First-principles data

Crystal & Space group & Case & Functional & Result & measured \\
\hline
AuCaCu & Imm2 & - & DFT (r2SCAN) & theoretical density 8.237 g/cm3; average nearest-neighbour interatomic distance 2.742 Å; unit-cell parameter a 4.422 Å; b 7.208 Å; lattice constant c 7.605 Å; ⟨d⟩ from the Cu site to its 10 NNs 2.941 Å & - \\
Pt$_3$S$_8$W & P-3m1 & - & r2SCAN+rVV10 & theoretical density 7.489 g/cm3; average nearest-neighbour interatomic distance 2.395 Å; unit-cell parameter a 3.478 Å; lattice constant c 21.70 Å; ⟨d⟩ from the W site to its 6 NNs 2.457 Å & - \\
AsMg$_2$PSr & P3m1 & 3 + 3 superlattice & DFT (r2SCAN) & theoretical density 3.340 g/cm3; average nearest-neighbour interatomic distance 2.738 Å; unit-cell parameter a 4.353 Å; lattice constant c 22.01 Å; mean As–neighbor distance (4 nearest neighbors) 2.661 Å; mean P–neighbor distance (4 nearest neighbors) 2.623 Å & - \\
ZrCu2 & Cmcm & - & DFT (r2SCAN) & theoretical density 7.805 g/cm3; average nearest-neighbour interatomic distance 2.594 Å; unit-cell parameter a 3.581 Å; b 11.88 Å; lattice constant c 4.367 Å; Cu-site bond distance averaged over the first neighbor shell 2.709 Å & - \\
hexagonal diamond Sn & - & - & DFT (r2SCAN) & theoretical density 5.578 g/cm3; average nearest-neighbour interatomic distance 2.839 Å; unit-cell parameter a 4.628 Å; lattice constant c 7.623 Å; ⟨d⟩ from the Sn site to its 4 NNs 2.842 Å & Sn (white tin, I41/amd): density 7.3 g/cm³ (293 K) \\
F$_2$HLa & R3m & - & HSE06+D3 & theoretical density 5.677 g/cm3; average nearest-neighbour interatomic distance 2.367 Å; unit-cell parameter a 3.923 Å; lattice constant c 11.71 Å; ⟨d⟩ from the F site to its 6 NNs 2.548 Å & - \\
AuGaZn$_2$ & R3m & - & DFT (r2SCAN) & theoretical density 9.507 g/cm3; average nearest-neighbour interatomic distance 2.556 Å; unit-cell parameter a 4.283 Å; lattice constant c 13.11 Å; Zn-site bond distance averaged over the first neighbor shell 2.805 Å & - \\
CuMn$_4$Zr & F-43m & - & DFT (PBEsol) & theoretical density 8.319 g/cm3; average nearest-neighbour interatomic distance 2.476 Å; unit-cell parameter a 6.687 Å; mean Mn–neighbor distance (6 nearest neighbors) 2.364 Å & - \\
Fe5Co & P-62m & - & DFT (PBEsol) & theoretical density 9.533 g/cm3; average nearest-neighbour interatomic distance 2.380 Å; unit-cell parameter a 4.205 Å; lattice constant c 3.847 Å; mean Co–neighbor distance (12 nearest neighbors) 2.405 Å; mean Fe–neighbor distance (12 nearest neighbors) 2.404 Å & - \\
Ta$_2$TiW$_3$ & Cmmm & - & DFT (r2SCAN) & theoretical density 16.09 g/cm3; average nearest-neighbour interatomic distance 2.762 Å; unit-cell parameter a 3.206 Å; b 4.564 Å; lattice constant c 13.56 Å; ⟨d⟩ from the Ti site to its 8 NNs 2.763 Å & - \\
InOSr$_3$ & Pm-3m & +1% biaxial strain in the (001) plane & DFT (r2SCAN) & theoretical density 4.628 g/cm3; average nearest-neighbour interatomic distance 2.808 Å; minimum distance from Sr to its nearest neighbors 2.559 Å; longest Sr–neighbour distance in the first coordination sphere 2.627 Å; out-of-plane strain ε$_⊥$ for the (001) orientation -1.584 % & - \\
AuCuPbSe$_4$Zn & I-4 & - & DFT (r2SCAN) & theoretical density 6.960 g/cm3; average nearest-neighbour interatomic distance 2.474 Å; unit-cell parameter a 5.900 Å; lattice constant c 11.64 Å; ⟨d⟩ from the Pb site to its 4 NNs 2.754 Å & - \\
Al$_4$Mo$_3$Nb & Pm & - & DFT (r2SCAN) & theoretical density 6.528 g/cm3; average nearest-neighbour interatomic distance 2.690 Å; unit-cell parameter a 5.046 Å; b 4.499 Å; lattice constant c 5.513 Å; conventional unit cell angle β 96.60 ° & - \\
Co$_4$Ta$_6$TiV & Amm2 & - & DFT (r2SCAN) & theoretical density 13.23 g/cm3; average nearest-neighbour interatomic distance 2.529 Å; unit-cell parameter a 4.947 Å; b 8.471 Å; lattice constant c 8.508 Å; mean Ti–neighbor distance (15 nearest neighbors) 2.950 Å & - \\
GaS$_2$ScSeTeZn & P1 & - & DFT (r2SCAN) & theoretical density 4.066 g/cm3; average nearest-neighbour interatomic distance 2.386 Å; unit-cell parameter a 5.741 Å; b 6.022 Å; lattice constant c 6.654 Å; mean Se–neighbor distance (3 nearest neighbors) 2.487 Å & - \\
AlCo$_8$GaLa$_2$ & Immm & - & DFT (r2SCAN) & theoretical density 7.530 g/cm3; average nearest-neighbour interatomic distance 2.516 Å; unit-cell parameter a 5.045 Å; b 7.987 Å; lattice constant c 9.259 Å; mean Al–neighbor distance (8 nearest neighbors) 2.653 Å & - \\